Calculated properties

* Cr atom adsorbed on the surface of a freestanding 1T-HfS$_2$ monolayer: rev-vdW-DF2 (remark: not checked against measurements) ΔH$_f$(q = 0) vs bcc Cr 1.67 eV
* gaseous GeH2F, name: fluorogermyl radical: G0W0@ωB97X-D3(BJ)//ωB97X-D3(BJ) (remark: not checked against measurements) binding energy of occupied level 1 counted down from the HOMO, degenerate levels counted once 9.4 eV, binding energy of occupied level 2 counted down from the HOMO, degenerate levels counted once 12.5 eV, binding energy of occupied level 3 counted down from the HOMO, degenerate levels counted once 13.0 eV, binding energy of occupied level 4 counted down from the HOMO, degenerate levels counted once 14.5 eV, binding energy of occupied level 5 counted down from the HOMO, degenerate levels counted once 14.9 eV, binding energy of occupied level 6 counted down from the HOMO, degenerate levels counted once 15.0 eV
* amorphous In-Ga-Zn-O (In:Ga:Zn = 1:2:1), O atom (bonded to 3 Ga; 3.73 Å from the defect) at interstitial H (charge -1; as a hydroxyl; nearest metals Ga at 2.2 Å, Zn at 2.4 Å, Zn at 2.5 Å, Ga at 2.5 Å and Zn at 2.6 Å): DFT-r2SCAN (remark: not checked against measurements; a learned potential made the glass; metals trap two of the electrons, and in HSE06 such forms are almost never as stable as charge +1; includes a lasting rearrangement of the glass; without the cell's charged background, about 0.2 eV higher per unit of positive charge; with the core hole its sign may differ) initial-state O 1s core-level binding energy shift relative to the O average in the defect-free film 0.05 eV, O 1s binding energy shift without final-state effects, relative to the same atom in the absence of the defect -0.23 eV
* palladium [Fm-3m, no. 225], under uniaxial tension along [100], all other stress components relaxed: DFT-r2SCAN (remark: a lower, probably false magnetic state was set aside; past the first instability in r2SCAN) σ$_{true}$ (tension, ε = 22.5%) 20.7 GPa, σ$_{true}$ (tension, ε = 25%) 22.0 GPa, σ$_{true}$ (tension, ε = 27.5%) 22.9 GPa, σ$_{true}$ (tension, ε = 30%) 23.6 GPa, σ$_{true}$ (tension, ε = 32.5%) 24.0 GPa, σ$_{true}$ (tension, ε = 35%) 24.3 GPa
* hydrogen-passivated Si(110) surface with one H per outermost Si atom, O atom (in HO4Ru; bonded to Ru, and to Si of the surface; O-Ru 2.05 Å, O-surface Si 1.61 Å; one of 2 alike) of reacted RuO4 (split into HO3Ru (with H from the slab, on Si) and O (on Si)), adsorbed at a surface density of 0.80 × 10¹⁴ per cm²: HSE06 ΔSCF on r²SCAN+rVV10 geometries (remark: its lab check passed, but had no case like this; other products may be lower) E$_B$(O 1s) (adsorbate-free surface E$_{vac}$ = 0, calibrated to one experimental line) 533.88 eV
* acetylacetone (enol) adsorbed on hydroxylated α-Al2O3(0001), with 5.1 terminal OH and 5.1 bridging OH per nm², coverage 0.73 per nm², intact: r²SCAN+rVV10 (remark: not checked against measurements; a bond of the surface opens) adsorption energy, negative when adsorption is favourable -1.53 eV
* La-doped polar orthorhombic HfO$_2$ (Pca2₁) with La on 12.5% of cation sites and charge-compensating vacancies on 3.12% of O sites, (001) thin film, in-plane biaxial strain 0%, one Hf$_{28}$La$_4$O$_{62}$ quasirandom supercell, homogeneous ferroelectric switching along the Pbcm path in which O²⁻ penetrates the cation planes: HSE06 on r²SCAN+rVV10 geometries (remark: not checked against measurements; includes an atom's hop to another site) switching barrier E$_b$ 201.2 meV per formula unit
* Zn$_2$SnO$_4$ (P$_{4122}$) doped to 3.1×10²¹ cm⁻³ with Zr on the Zn sublattice (12.5% of sites), neutral dopants periodically arranged on sites of symmetry 1 with 4-fold oxygen coordination, undoped lattice constants from r2SCAN, SOC omitted: HSE06 on r²SCAN geometries (remark: not checked against measurements; the host is distorted throughout the cell; another form is close in energy, and other methods may prefer it) centroid of the Zr d resonance in the conduction band with respect to the VBM 6.45 eV, lower edge of the Zr d level in the conduction band relative to the VBM 5.19 eV, top of the Zr d states in the conduction band, measured from the valence band maximum 7.59 eV, Zr d-level filling in the conduction band 0.0 %, percentage zirconium character of the resonant Zr d level in the conduction band 46 %
* α-cristobalite SiO$_2$(101) surface with 4.9 single silanols/nm², etch step (*O)SiF(CH3)2 + HCl(g) → *OH + SiClF(CH3)2(g) (HCl breaking the last Si-O back bond), A$_{cell}$ = 1.63 nm²: r²SCAN+rVV10 highest occupied orbital energy ε$_{HOMO}$ of the slab relative to E$_{vac}$ (post-step, any volatile product removed) -8.30 eV, lowest unoccupied orbital energy ε$_{LUMO}$ of the slab relative to E$_{vac}$ (post-step, any volatile product removed) -1.59 eV, Δμ$_⊥$ per cell (outward positive, post-step minus pre-step surface, any gas product gone) -0.31 e Å
* gas-phase dissociative electron attachment e⁻ + TiCl3(dmae) → TiCl2(dmae) + Cl⁻, dmae: 2-dimethylaminoethoxo: B2GP-PLYP-D3(BJ)//ωB97X-D3(BJ) (remark: not checked against measurements) thermodynamic threshold energy at 0 K 0.16 eV
* amorphous In-Ga-Zn-O (In:Ga:Zn = 2:1:3), 11 non-hydroxyl O atoms (those within 4 Å of the defect) at interstitial H (charge +1; as a hydroxyl; nearest metals Zn at 2.3 Å, Ga at 2.5 Å, Ga at 2.6 Å, In at 2.6 Å and In at 2.9 Å): DFT-r2SCAN (remark: not checked against measurements; a learned potential made the glass; without the cell's charged background, about 0.2 eV higher per unit of positive charge) initial-state ⟨E$_B$(defect) − E$_B$(no defect)⟩ for the O 1s level of the same atoms 0.12 eV
* gaseous Zn(NMe2)2, name: bis(dimethylamido)zinc: binary-encounter-Bethe (BEB) theory on Hartree-Fock orbitals with an ωB97M-V threshold (remark: this method missed its lab check) peak total electron-impact ionisation cross-section 18.9 Å²